First-principles data

Q: What does HSE give for interstitial oxygen in low-density amorphous InGaZnO4 (5.53 g/cm³) (at a site where it rests at charge 0 as a peroxide ion, with O bonded to Zn at 1.89 Å, In at 2.10 Å, and O bonded to Ga at 1.88 Å, Zn at 2.13 Å) (remark: a learned potential made the glass; not checked against measurements, and a related check on crystals missed; the RPA puts such levels lower in energy; one site in one model; includes a lasting rearrangement of the glass)?
A: The transition level below conduction band (0/-2) is 0.86 eV.

Task: estimate the r²SCAN result for oxygen interstitial defect in a-In-Ga-O, In/Ga = 2/1 (site geometry at q = 0: peroxide, O(1)–In 2.14, 2.15 Å, O(2)–In 2.27, 2.28, 2.63 Å) (remark: a learned potential made the glass; not checked against measurements, and a related check on crystals missed; a single hole may be bound too weakly; one site in one model; a lower form of another sort isn't counted).
Answer: transition level below conduction band (-1/-2) 0.89 eV and transition level above valence band (-1/-2) 0.34 eV

Task: estimate the HSE result for nitrogen substituting for oxygen in amorphous indium gallium zinc oxide (In:Ga:Zn = 2:3:1) (O position, pre-defect bond distances (Å): 1.86 (Ga), 2.05 (Zn), 2.10 (In), 2.30 (In)) (remark: a learned potential made the glass; not checked against measurements, and a related check on crystals missed; a single hole may be bound too weakly; one site in one model).
Answer: transition level below conduction band (+1/0) 0.26 eV, transition level below conduction band (0/-1) 1.31 eV, transition level above valence band (+1/0) 2.26 eV and transition level above valence band (0/-1) 1.21 eV

Task: estimate the HSE06 (relaxed in HSE06) result for nitrogen substituting for oxygen in amorphous indium gallium zinc oxide (In:Ga:Zn = 4:2:3) (where the host O had bonds of 1.85 Å to Ga, 1.87 Å to Zn and 2.14 Å to In) (remark: a learned potential made the glass; not checked against measurements, and a related check on crystals missed; the RPA puts such levels lower in energy; one site in one model).
Answer: transition level below conduction band (+1/-1) 0.72 eV

Task: estimate the DD-PBE0 result for a peroxide center from intrinsic hole trapping (q = +2) in amorphous indium-gallium-zinc oxide with a metal atom ratio of 2:1:2 (on atoms within a few Å of an O site at the top of the valence band, originally bonded to Zn at 1.97 Å, Zn at 2.01 Å, In at 2.12 Å, In at 2.15 Å) (remark: a learned potential made the glass; not checked against measurements, and a related check on crystals missed; one site in one model).
Answer: transition level below conduction band (+2/0) 2.19 eV and transition level above valence band (+2/0) 0.97 eV

Task: estimate the DD-PBE0 result for an O vacancy holding one H in amorphous In-Ga-Zn oxide (In:Ga:Zn = 1:2:1) (mean over sites) (remark: a learned potential made the glass; not checked against measurements; some of its traps are shallow in r2SCAN, and may ionise in a larger cell).
Answer: transition level below conduction band (+1/-1) -0.13 eV and transition level below conduction band (+1/-1, after any downhill hop at each charge) -0.23 eV

Q: What does r²SCAN give for a-In-Ga-Zn-O (In:Ga:Zn = 1:3:6) containing an O_i defect (at a site where it rests at charge 0 as a peroxide ion, with O bonded to Zn at 2.04 Å, In at 2.27 Å, Zn at 2.34 Å, and O bonded to Zn at 1.99 Å, Zn at 2.12 Å) (remark: a learned potential made the glass; not checked against measurements, and a related check on crystals missed; the RPA puts such levels lower in energy; one site in one model)?
A: The transition level below conduction band (0/-2) is 0.86 eV.

Task: estimate the DD-PBE0 result for nitrogen substituting for oxygen in amorphous indium gallium zinc oxide (In:Ga:Zn = 1:1:2) (parent site O, CN = 4: Ga (1.83 Å), Zn (1.95, 1.97, 2.05 Å)) (remark: a learned potential made the glass; not checked against measurements, and a related check on crystals missed; one site in one model).
Answer: transition level below conduction band (+1/-1) 1.86 eV and transition level above valence band (+1/-1) 1.71 eV

Q: What does HSE06 (relaxed in HSE06) give for O_i in a-Ga2O3 (site where the 0 charge state forms a peroxide anion, each O coordinated to two Ga, at 1.95 and 2.10 Å for one O and 1.93 and 2.01 Å for the other) (remark: a learned potential made the glass; not checked against measurements, and a related check on crystals missed; one site in one model)?
A: The transition level below conduction band (0/-1) is 1.62 eV, the transition level below conduction band (-1/-2) is 1.61 eV, the transition level above valence band (0/-2) is 2.02 eV, the transition level above valence band (0/-1) is 2.02 eV and the transition level above valence band (-1/-2) is 2.03 eV.

Task: estimate the HSE result for two H sitting in one O vacancy of amorphous In-Ga-Zn oxide having In:Ga:Zn = 1:3:2 (site-averaged) (remark: a learned potential made the glass; not checked against measurements; the RPA puts such levels lower in energy).
Answer: transition level below conduction band (+2/0) -0.36 eV and transition level below conduction band (+2/0, after any downhill hop at each charge) -0.19 eV

Task: estimate the HSE06 (relaxed in HSE06) result for oxygen vacancy (V_O) in amorphous indium gallium zinc oxide with In:Ga:Zn = 3:1:2 (site-averaged) (remark: a learned potential made the glass; not checked against measurements; the RPA puts such levels lower in energy; leaves out sites that trap nothing, so probably too deep for the whole film; some of its traps are shallow in r2SCAN, and may ionise in a larger cell).
Answer: transition level below conduction band (+2/0) -0.29 eV, transition level below conduction band (+2/0, after any downhill hop at each charge) -0.45 eV and transition level below conduction band (+2/0, with both charges kept at one site) -0.13 eV

Q: What does HSE give for the O-site N dopant in a-In2O3 (4-fold O site, pre-defect In–O distances 2.15/2.17/2.20/2.33 Å) (remark: a learned potential made the glass; not checked against measurements, and a related check on crystals missed; the RPA puts such levels lower in energy; one site in one model)?
A: The transition level below conduction band (+1/-1) is 0.56 eV.

Task: estimate the r²SCAN result for an interstitially incorporated O2 molecule in amorphous indium-zinc oxide (In:Zn molar ratio of 1:3) (site bordering a void, geometry at charge 0: spin-triplet O2, one O without metal bonds, the other with d(O–Zn) = 2.47 Å) (remark: a learned potential made the glass; not checked against measurements, and a related check on crystals missed; one site in one model; includes a lasting rearrangement of the glass).
Answer: transition level below conduction band (0/-2) 0.07 eV and transition level below conduction band (-1/-2) -0.05 eV

Task: estimate the HSE result for oxygen vacancy (V_O) in amorphous indium zinc oxide with In:Zn = 1:2 (mean of 6 O sites, each with 1 In + 3 Zn nearest neighbours) (remark: a learned potential made the glass; not checked against measurements; the RPA puts such levels lower in energy; leaves out sites that trap nothing; some of its traps are shallow in r2SCAN, and may ionise in a larger cell).
Answer: transition level below conduction band (+2/0, after any downhill hop at each charge) -0.38 eV

Q: What does HISS give for the N_O defect in a-In-Zn-O (In/Zn = 2/1) (site-averaged) (remark: a learned potential made the glass; not checked against measurements, and a related check on crystals missed; a single hole may be bound too weakly)?
A: The transition level below conduction band (+1/0) is 0.59 eV, the transition level below conduction band (0/-1) is 0.65 eV, the transition level above valence band (+1/0) is 2.19 eV and the transition level above valence band (0/-1) is 2.13 eV.

Task: estimate the HSE result for the N_O defect in a-In-Zn-O (In/Zn = 1/5) (substitution at O sites coordinated to 2 In and 2 Zn, mean of 3 sites) (remark: a learned potential made the glass; not checked against measurements, and a related check on crystals missed; a single hole may be bound too weakly).
Answer: transition level below conduction band (+1/0) 0.51 eV, transition level below conduction band (0/-1) 0.70 eV, transition level above valence band (+1/0) 1.58 eV and transition level above valence band (0/-1) 1.39 eV

Q: What does r²SCAN give for fluorine substituting for oxygen in amorphous indium gallium zinc oxide (In:Ga:Zn = 1:1:4) (on O site, pre-defect bond distances to Ga/Zn/Zn = 1.82/1.90/1.94 Å) (remark: a learned potential made the glass; not checked against measurements; one site in one model)?
A: The transition level below conduction band (+1/-1) is -0.59 eV.